Computed values

Within hybrid DFT (HSE06), the point defect Si$_{\mathrm{N}}$ (site 2 of 6) in In$_{2}$GaAl$_{3}$N$_{6}$ (space group Pm, #6) (Si doping level: 16.7%) (remark: doubtful) is found to have a total magnetization of the cell of 0.500 μ_B and a maximum spin magnetic moment on a single atom of 0.203 μ_B.

Within PBEsol+SOC, a neutral Cu vacancy (16-fold site) in UCu5 (space group F-43m) (24-atom cell) (remark: doubtful: the cells may be in different spin or electronic states, so their differences needn't come from the stated change) is found to have a total magnetization of the cell of 4.618 μ_B.

Within DFT (r2SCAN), the point defect Be$_{\mathrm{Sn}}$ in LN-type zinc tin trioxide (1 out of 8) is found to have a total magnetization of the cell of 2 μ_B and a maximum spin magnetic moment on a single atom of 0.319 μ_B.

The point defect Te$_{\mathrm{I}}$ (next to 1 Li and 2 Sc) in LiScI$_{4}$ (space group C2/m, #12) (1 out of 24) was studied in DFT (LDA), where its total magnetization of the cell equals 1 μ_B and its maximum spin magnetic moment on a single atom equals 0.281 μ_B.

Within DFT-PBEsol, the point defect Cr$_{\mathrm{Mn}}$ in Sr$_{2}$MnTe$_{2}$F$_{2}$ (space group P$\bar{4}$m2, #115) (1 out of 4) is found to have a total magnetization of the cell of 1 μ_B and a maximum spin magnetic moment on a single atom of 4.011 μ_B.

Within r2SCAN+D3(BJ)-ATM, the neutral point defect V$_{\mathrm{Mo}}$ (next to 3 S and 3 Se) in WMo$_{2}$S$_{3}$Se$_{3}$ (space group P3m1, #156) (36-atom supercell) (remark: doubtful: the moment doesn't fit the electron count, so bands are partly filled on this k-mesh) is found to have a total magnetization of the cell of 1.875 μ_B and a maximum spin magnetic moment on a single atom of 0.249 μ_B.

A neutral Ge vacancy in ScGeNbO6 (space group P42nm) (36-atom cell) was studied in BEEF-vdW, where its total magnetization of the cell equals 2 μ_B and its maximum spin magnetic moment on a single atom equals 0.622 μ_B.

The point defect P$_{\mathrm{Se}}$ (site 2 of 3) in Mg$_{2}$CdSe$_{3}$ (space group Cc, #9) (1 out of 18) was studied in WC, where its total magnetization of the cell equals 1 μ_B and its maximum spin magnetic moment on a single atom equals 0.529 μ_B.

Within DFT (r2SCAN), F substituting for O (next to 1 Al and 1 Si) in Ca3Al3Si2SbO14 (space group P321) (1 in 42) is found to have a total magnetization of the cell of 1 μ_B and a maximum spin magnetic moment on a single atom of 0.169 μ_B.

The point defect P$_{\mathrm{S}}$ (site 1 of 4) in Li$_{2}$CoGeS$_{4}$ (space group Pc, #7) (1 out of 16) was studied in DFT (r2SCAN), where its total magnetization of the cell equals 13 μ_B and its maximum spin magnetic moment on a single atom equals 2.421 μ_B.

The point defect Bi$_{\mathrm{Te}}$ in Mg$_{2}$Cd$_{2}$Se$_{3}$Te (space group R3m, #160) (1 out of 4) was studied in DFT (LDA) (remark: doubtful: the moment doesn't fit the electron count, so bands are partly filled on this k-mesh), where its total magnetization of the cell equals 0.586 μ_B and its maximum spin magnetic moment on a single atom equals 0.150 μ_B.

The point defect I$_{\mathrm{Te}}$ in Cs$_{2}$PbTe$_{2}$ (space group C2/c, #15) (1 out of 12) was studied in AM05, where its total magnetization of the cell equals 1 μ_B and its maximum spin magnetic moment on a single atom equals 0.483 μ_B.

Te substituting for Cl in a sheet of HfS2Cl2 (1 in 12) was studied in DFT-PBEsol, where its total magnetization of the cell equals 1 μ_B and its maximum spin magnetic moment on a single atom equals 0.350 μ_B.

As substituting for N in Ca2NiN2 (space group I4/mmm) (1 in 12) was studied in EV93, where its total magnetization of the cell equals 0.001 μ_B and its maximum spin magnetic moment on a single atom equals 1.035 μ_B.

Within N12, the neutral point defect Ba$_{\mathrm{K}}$ in K$_{2}$BaCuN$_{6}$O$_{12}$ (space group Fmmm, #69) (44-atom supercell) is found to have a total magnetization of the cell of 1.001 μ_B and a maximum spin magnetic moment on a single atom of 0.263 μ_B.

The neutral point defect V$_{\mathrm{F}}$ (next to 1 Sc and 1 Sn) in ScSnF$_{5}$ (space group C2/c, #15) (28-atom supercell) was studied in DFT (LDA), where its total magnetization of the cell equals 1 μ_B and its maximum spin magnetic moment on a single atom equals 0.202 μ_B.

Cr substituting for Cd in Ag2CdSiS4 (space group Pmn21) (1 in 4) was studied in DFT (r2SCAN), where its total magnetization of the cell equals 4 μ_B and its maximum spin magnetic moment on a single atom equals 3.468 μ_B.

The neutral point defect In$_{\mathrm{Ir}}$ in Mg$_{2}$IrInO$_{6}$ (space group R3, #146) (40-atom supercell) was studied in vdW-DF-cx (remark: not the ground state), where its total magnetization of the cell equals 8.002 μ_B and its maximum spin magnetic moment on a single atom equals 1.336 μ_B.

Within r2SCAN+D3(BJ), the neutral point defect Ag$_{\mathrm{Sr}}$ in Sr$_{2}$AgAuO$_{4}$ (space group C2/m, #12) (24-atom supercell) (remark: doubtful) is found to have a total magnetization of the cell of 1 μ_B.

Within DFT-PBEsol, the point defect N$_{\mathrm{O}}$ in RbAgO$_{2}$ (space group C2/c, #15) (1 out of 16) is found to have a total magnetization of the cell of 1 μ_B and a maximum spin magnetic moment on a single atom of 0.677 μ_B.

Within DFT-PBEsol, the point defect Mn$_{\mathrm{Cu}}$ (site 2 of 2) in Y$_{2}$Cu$_{2}$Te (space group P$\bar{6}$m2, #187) (Mn doping level: 12.5%) (remark: doubtful) is found to have a total magnetization of the cell of 3.08 μ_B.

Mg substituting for Hf in tetragonal SrHfO3 (space group I4/mcm) (1 in 8) was studied in DFT (r2SCAN), where its total magnetization of the cell equals 2 μ_B and its maximum spin magnetic moment on a single atom equals 0.247 μ_B.

The point defect Tl$_{\mathrm{Sn}}$ in SnTi$_{3}$O$_{7}$ (space group P2$_{1}$/m, #11) (1 out of 4) was studied in DFT (r2SCAN), where its total magnetization of the cell equals 1 μ_B and its maximum spin magnetic moment on a single atom equals 0.166 μ_B.

The neutral point defect V$_{\mathrm{Cd}}$ (next to 1 S and 3 Se) in Mg$_{2}$Cd$_{3}$SSe$_{4}$ (space group Imm2, #44) (30-atom supercell) was studied in optB88-vdW (remark: doubtful: the moment doesn't fit the electron count, so bands are partly filled on this k-mesh), where its total magnetization of the cell equals 1.554 μ_B and its maximum spin magnetic moment on a single atom equals 0.236 μ_B.

Within r2SCAN+rVV10, the neutral point defect V$_{\mathrm{Bi}}$ (site 2 of 2) in ZnBi$_{2}$MnO$_{6}$ (space group R3, #146) (30-atom supercell) is found to have a total magnetization of the cell of 6 μ_B and a maximum spin magnetic moment on a single atom of 2.578 μ_B.

The neutral point defect V$_{\mathrm{Sc}}$ (site 1 of 2) in La$_{3}$ScO$_{6}$ (space group R$\bar{3}$, #148) (40-atom supercell) was studied in DFT (r2SCAN), where its total magnetization of the cell equals 3 μ_B and its maximum spin magnetic moment on a single atom equals 0.248 μ_B.

The point defect Mg$_{\mathrm{Bi}}$ in demicheleite-(Cl) (bismuth thiochloride) (Mg doping level: 25%) was studied in PBEsol+D3 (remark: doubtful: it relaxed to a cell whose proportions differ from the given one's by over 8%), where its total magnetization of the cell equals 0.001 μ_B and its maximum spin magnetic moment on a single atom equals 0.000 μ_B.

Within DFT (r2SCAN), the point defect As$_{\mathrm{S}}$ in NaLiH$_{2}$S$_{2}$ (space group C2, #5) (1 out of 8) is found to have a total magnetization of the cell of 1 μ_B.

The point defect Ge$_{\mathrm{N}}$ (6-fold site) in BaHfN$_{2}$ (space group P4/nmm, #129) (1 out of 16) was studied in optB88-vdW (remark: doubtful: the moment doesn't fit the electron count, so bands are partly filled on this k-mesh), where its total magnetization of the cell equals 0.556 μ_B and its maximum spin magnetic moment on a single atom equals 0.310 μ_B.

Sb substituting for Ti in Ba2TiO4 (space group P21/c) (1 in 4) was studied in DFT (r2SCAN), where its total magnetization of the cell equals 1 μ_B and its maximum spin magnetic moment on a single atom equals 0.185 μ_B.

The point defect Sb$_{\mathrm{Te}}$ in SrCuTeF (space group P4/nmm, #129) (1 out of 8) was studied in DFT (r2SCAN) (remark: doubtful), where its total magnetization of the cell equals 0.333 μ_B and its maximum spin magnetic moment on a single atom equals 0.048 μ_B.

The point defect S$_{\mathrm{O}}$ (5-fold site) in LaFeO$_{3}$ (lanthanum iron oxide) (space group Imma, #74) (S doping level: 16.7%) was studied in r2SCAN+rVV10, where its total magnetization of the cell equals 9.978 μ_B and its maximum spin magnetic moment on a single atom equals 3.971 μ_B.